Calculated properties

* ZrO₂ in the tetragonal P42/nmc phase with 3.12% strontium and 3.12% tungsten substitution on the cation sublattice, zero external stress, random alloy modelled by one Zr₃₀SrWO₆₄ SQS: r²SCAN+rVV10 density 6.155 g/cm³, effective polar phonon frequency 217 cm-1
* solid Ga(NMe3)H3, molecular crystal, space group R3: rev-vdW-DF2 density 1.394 g/cm³, lattice constant a 9.097 Å, lattice constant c 6.575 Å, lowest optical phonon wavenumber at Γ 67 cm-1
* Ga-doped m-ZrO₂ (P21/c), 12.5 cat% Ga, with 3.12% compensating O vacancies, -2% biaxial strain relative to the polar phase's (111) plane, lowest-energy orientation for this phase, one Zr₂₈Ga₄O₆₂ SQS cell: r²SCAN+rVV10 (remark: the monoclinic phase is strongly distorted) density 5.748 g/cm³, effective polar phonon frequency 308 cm-1
* polar o-HfO₂ co-doped on the cation sublattice with Al (3.12%) and V (3.12%), zero external stress, random alloy modelled by one Hf₃₀AlVO₆₄ SQS: r²SCAN+rVV10 density 10.159 g/cm³, effective polar phonon frequency 289 cm-1
* polar orthorhombic (Pca21) Hf0.5Zr0.5O2 with Cd on 6.25% of the cation sites and compensating vacancies on 3.12% of the O sites, stress-free, one quasi-random Hf15Zr15Cd2O62 cell: r²SCAN+rVV10 density 8.094 g/cm³, effective polar phonon frequency 304 cm-1
* Y-doped m-Hf₀.₅Zr₀.₅O₂ (P21/c), 18.8 cat% Y, with 4.69% compensating O vacancies, zero external stress, random alloy modelled by one Hf₁₃Zr₁₃Y₆O₆₁ SQS: r²SCAN+rVV10 density 7.304 g/cm³, effective polar phonon frequency 337 cm-1
* indium-doped wurtzite AlN (8.33% of cation sites), (0001)-oriented film at -1% biaxial strain, single Al₄₄In₄N₄₈ special quasirandom structure: r²SCAN+rVV10 density 3.789 g/cm³, effective polar phonon frequency (perpendicular to c) 671 cm-1, effective polar phonon frequency (along c) 616 cm-1
* tetragonal (P42/nmc) ZrO2 with Gd on 6.25% of the cation sites and compensating vacancies on 1.56% of the O sites, stress-free, one quasi-random Zr30Gd2O63 cell: r²SCAN+rVV10 density 6.230 g/cm³, effective polar phonon frequency 224 cm-1